Computed values

When As2Mn2Zn (Ibam) is calculated with UppASD on a fit to orders in HSE06, the T_N used for spin dynamics is 659 K, the maximum magnon frequency ν_max (T = 300 K) is 24.5 THz and the linewidth of the highest-frequency magnons at 300 K is 1.7 THz.

When Fe2La2O7Sr (I4mm) is calculated with UppASD on a fit to orders in HSE06, the T_N used for spin dynamics is 663 K, the maximum magnon frequency ν_max (T = 300 K) is 20.9 THz and the linewidth of the highest-frequency magnons at 300 K is 1.6 THz.

We ran UppASD on a fit to orders in HSE06 on α-iron(III) oxide and found that its T_N used for spin dynamics is 1070 K, its maximum magnon frequency ν_max (T = 300 K) is 23.8 THz and its linewidth of the highest-frequency magnons at 300 K is 1.2 THz.

When FeLaO6SrW (P2_1/m) (couplings: orders-hse06, transition: Néel, kelvin: 300) is calculated with UppASD on a fit to orders in HSE06, the T_N used for spin dynamics is 269 K.

When BaOs2O6 (P-31m) is calculated with UppASD on a fit to orders in HSE06, the T_N used for spin dynamics is 647 K, the maximum magnon frequency ν_max (T = 300 K) is 35.0 THz and the linewidth of the highest-frequency magnons at 300 K is 2.5 THz.

When As2CaMn2 (P-3m1) is calculated with UppASD on a fit to orders in HSE06, the T_N used for spin dynamics is 352 K, the maximum magnon frequency ν_max (T = 300 K) is 12.2 THz and the linewidth of the highest-frequency magnons at 300 K is 3.7 THz.

When BaFe2S4 (Fddd) is calculated with UppASD on a fit to orders in HSE06, the T_N used for spin dynamics is 1006 K and the maximum magnon frequency ν_max (T = 300 K) is 39.5 THz.

When FeO4Os (Pnc2) is calculated with UppASD on a fit to orders in HSE06, the T_N used for spin dynamics is 1139 K and the maximum magnon frequency ν_max (T = 300 K) is 48.5 THz.

When CaF2FeNaO2 (P4/nmm) is calculated with UppASD on a fit to orders in HSE06, the T_N used for spin dynamics is 497 K, the maximum magnon frequency ν_max (T = 300 K) is 19.4 THz and the linewidth of the highest-frequency magnons at 300 K is 1.9 THz.

When FeNi4O5 (I4/m) is calculated with UppASD on a fit to orders in HSE06, the T_N used for spin dynamics is 580 K, the maximum magnon frequency ν_max (T = 300 K) is 24.1 THz and the linewidth of the highest-frequency magnons at 300 K is 3.0 THz.